HSEsol predicts that a sheet of Re2SSe3 has a theoretical band gap of 0.00 eV. GW (G₀W₀@LDA) gives rock-salt zinc monoxide [Fm-3m, cubic] (+0.8% biaxial strain in the (001) plane) a theoretical band gap of 2.54 eV. Experimentally, unstrained ZnO (P63mc) has a band gap of 3.2 eV (300 K). GGA-PBE predicts that MgSr₃HF₇ [Amm2, orthorhombic] has a theoretical band gap of 4.26 eV. LDA gives the tantalum vanadium selenide TaVSe₅ [Pm, monoclinic] a theoretical band gap of 0.25 eV. HSE06@PBE gives the lead magnesium sulfide PbMgS₂ [R3m, rhombohedral] (at 4 GPa) a theoretical band gap of 1.50 eV. PBE0@PBE gives hexagonal gallium mononitride (-1% biaxial strain in the (0001) plane) a theoretical band gap of 3.93 eV. In the lab, unstrained GaN (2H, P63mc) shows a band gap of 3.39 eV (direct). PBE0@PBE predicts that the barium mercury fluoride BaHgF₄ [R-3m, rhombohedral] (at 8 GPa) has a theoretical band gap of 5.33 eV. GW (G₀W₀@PBE) gives w-BN [P63mc] (-1.6% biaxial strain in the (11-20) plane) a theoretical band gap of 6.65 eV. In experiments on unstrained BN (phase not stated), the band gap is 6.4 eV (300 K, indirect).